DFT results

crystal  symmetry  system  method  remark  result
trigonal ZrSi₅Ge₆  P3m1  -  MS2  -  density of states within about 0.4 eV of the Fermi level 0.211 states/eV per atom
La5Nb2O12  C2/m  -  DFT-r2SCAN  doubtful: the cell may not be fully relaxed  density of states within about 0.4 eV of the Fermi level 0.106 states/eV per atom
cubic LaBi  Fm3̄m  -  PBEsol+SOC  -  density of states within about 0.4 eV of the Fermi level 0.258 states/eV per atom
TaNb2Co2Al7  Cm  -  DFT-r2SCAN  doubtful: the average over energy may be far from the value at the Fermi level itself, and can even change the other way  density of states within about 0.4 eV of the Fermi level 0.611 states/eV per atom
Pt4S3SeTe4  P3m1  -  rev-vdW-DF2  doubtful  density of states within about 0.4 eV of the Fermi level 0.577 states/eV per atom
monoclinic Cr₂NbVO₈  P2/m  same cell size and shape as Ti₂NbVO₈  DFT-PBEsol  -  density of states within about 0.4 eV of the Fermi level 0.337 states/eV per atom; spin polarisation near the Fermi level 95.73 %; largest spin moment on one atom 2.450 μB
C12H12I4CuN2  P-1  -  r²SCAN+D3(BJ)-ATM  doubtful: a missing or small moment may come from starting with too little spin, or none  density of states within about 0.4 eV of the Fermi level 0.108 states/eV per atom
rhombohedral Zr₂Ti₅C₃N₄  R3m  (0001) biaxial strain, ε = +1.2%  AM05  -  density of states within about 0.4 eV of the Fermi level 0.325 states/eV per atom